Computed values

DFT (PBEsol) predicts that Hg3Cu7 (C2/m) has a density of states within about 0.2 eV of the Fermi energy of 0.277 states/eV per atom. DFT (PBEsol) predicts that Fe3Al5 (P4/mmm) has a ΔE_f of -0.4 eV/atom. DFT (r2SCAN) gives In2AlPAs2 (P3m1) (at p = 3 GPa) a m_h* (harmonic average over directions) of 0.199 m_e. PET-OMat-S (machine-learned potential) predicts that Mn2Pd3Al (P4mm) has a ΔE_f of -0.3 eV/atom. hybrid DFT (HSE06) predicts that LiCu3 (Pm-3m) (remark: doubtful: the k-mesh, or the interpolation on it, may be too coarse) has a density of states within about 0.2 eV of the Fermi energy of 0.294 states/eV per atom and a Fermi velocity averaged over the Fermi surface of 9.738 10⁵ m/s. v2-sregTM predicts that TaP (Cmcm) has a density of states within about 0.2 eV of the Fermi energy of 0.411 states/eV per atom and a Fermi velocity averaged over the Fermi surface of 5.319 10⁵ m/s. DFT (PBEsol) gives CaGeSeO6 (P312) a min. optical phonon freq. at Γ (imag. as negative) of 184.0 cm-1, an average high-frequency dielectric constant of 3.690, a static refractive index n(0) averaged over directions of 1.921 and a birefringence n_∥ − n_⊥ relative to the optic axis of -0.199. hybrid DFT (HSE06) predicts that AgAu2Pb (Cmc21) (-0.75% biaxial strain in the (100) plane) has a calculated band gap of 0.0 eV.